Simulation summary

With r2SCAN, we obtain for Ta4PtSi (space group P4/mcc, no. 124) an average Bader charge of Ta of 0.80 e, an average Bader charge of Pt of -1.76 e and an average Bader charge of Si of -1.42 e.

With r2SCAN, we obtain for BaCa4Ag2 (space group P21/m) a plasma energy of 2.48 eV, a √⟨v_F²⟩ of 3.17 ×10⁵ m/s, a bulk resistivity × electron mean free path of 27.4 ×10⁻¹⁶ Ω m², a minimum plasma frequency of 2.22 eV, a maximum plasma frequency of 2.65 eV and a product of bulk resistivity and mean free path (ρ0λ) along the optimal axis of 24.2 ×10⁻¹⁶ Ω m².

Calculations on NiWO4 (space group P21/c) with r2SCAN+U yield a nearest-neighbour W–O distance of 1.85 Å and a nearest-neighbour Ni–O distance of 2.03 Å.

With r2SCAN shifted to the HSE06 gap, we obtain for Mg2TeSe (space group P4/mmm, no. 123) a theoretical excess of the optical onset over the energy gap of 1.82 eV, a direct absorption edge (α = 10 μm⁻¹) of 3.62 eV, a direct absorption coefficient at 589 nm of 0.23 per μm and an ideal PCE at 0.5 μm absorber thickness (direct transitions only) of 5.5 %.

With r2SCAN, we obtain for LaRh2As2 (space group P4/nmm, no. 129) a number of electrons in occupied 5d states per La atom of 2.2, a centroid of the occupied La 5d PDOS (EF = 0) of -2.77 eV, a number of electrons in occupied 4f states per La atom of 0.2, a centroid of the occupied La 4f PDOS (EF = 0) of -1.99 eV, a number of electrons in occupied 4d states per Rh atom of 8.3 and a centroid of the occupied Rh 4d PDOS (EF = 0) of -2.90 eV.

Calculations on MgHfRuIr (space group F-43m, no. 216) with r2SCAN yield a formation enthalpy of -0.67 eV per atom.

With r2SCAN, we obtain for Sr6Rh2Au (space group P-31m, no. 162) a perceptual lightness L* of 76, a CIE a* of 1, a CIELAB b* of 4 and a C* value in CIELAB color space of 4.

With r2SCAN, we obtain for CaZrAs2 (space group R3m, no. 160) a perceptual lightness L* of 62, a CIE a* of 10, a CIELAB b* of 0.00 and a C* value in CIELAB color space of 10.